[GGA-PBEsol] Mg₂Sc₂Li [I4/mmm, tetragonal], biaxial ε_∥ = +1%, (100) plane: average volume per atom = 21.9 Å³/atom
[DFT-LDA] Sc₃CoPt₂ [P4/mmm, tetragonal], biaxial ε_∥ = +1.5%, (001) plane: density of states N(E) averaged over approximately E_F ± 0.2 eV = 0.696 states/eV per atom
[LAK] rock-salt CoO [Fm3̄m, cubic], biaxial ε_∥ = -0.8%, (110) plane (remark: not the ground state): net magnetic moment μ = 1.50 μ_B/atom
[r²SCAN] UFeAs2 [P4/nmm], +1% uniaxial strain along [100]: calculated band-gap energy = 0.00 eV
[GGA-PBEsol] A15 V₃Pd: compression modulus = 216 GPa
[HSE06+D3(BJ)] NbSe₂ [P6₃/mmc, hexagonal]: density of states N(E) averaged over approximately E_F ± 0.4 eV = 0.502 states/eV per atom
[PBEsol+SOC] Co₂Pd₇ [P3̄1m, trigonal]: calculated band-gap energy = 0.00 eV
[GGA-PBEsol] GeSi₁₃ [Cm, monoclinic]: average volume per atom = 20.3 Å³/atom
[PET-MAD-S 1.6 (machine-learned potential)] Ba2Ca2Ag4BiSb3 [Cm]: softest optical mode frequency at q = 0 (negative if unstable) = 35.66 cm^-1
[DFT-LDA] GaNF [C2/m]: average volume per atom = 16.2 Å³/atom
[HISS] φ-AgIn2 [I4/mcm]: density of states N(E) averaged over approximately E_F ± 0.2 eV = 0.307 states/eV per atom
[GGA-PBEsol] Y₃Pd₂In₃ [P6̄2m, hexagonal], -2.4% biaxial strain in (0001), no Poisson relaxation: density of states N(E) averaged over approximately E_F ± 0.2 eV = 0.616 states/eV per atom, E_strain = 17.00 meV per atom, mean in-plane normal stress in the tension-positive convention = -5.246 GPa